First-principles data

potassium cuprate(III) (KCuO$_{2}$) [Cmcm], temperature: 300, grain: 50
functional: Boltzmann equation in PET-MAD, on a structure that the potential relaxed and DFT didn't
direction-averaged lattice thermal conductivity at 300 K from the phonon BTE with a machine-learning interatomic potential: 3.77 W/mK
phonon thermal conductivity in the direction of highest conductivity at 300 K from Boltzmann transport calculations with an ML potential: 8.87 W/mK
smallest principal value of the MLIP-based BTE lattice thermal conductivity tensor at 300 K: 1.01 W/mK
max-to-min anisotropy ratio of the phonon thermal conductivity at 300 K from BTE calculations with a machine-learned force field: 8.78
directionally averaged lattice thermal conductivity κ$_{L}$ of the isotopically pure crystal at 300 K from the phonon BTE with an ML potential: 3.83 W/mK
average phonon linewidth as a percentage of frequency at 300 K from a BTE calculation with a machine learning potential (MLP): 5.11 %

LiGeB$_{3}$ [Pa$\bar{3}$]
functional: DFT-r2SCAN
magnetic moment: 0.0 Bohr magnetons per atom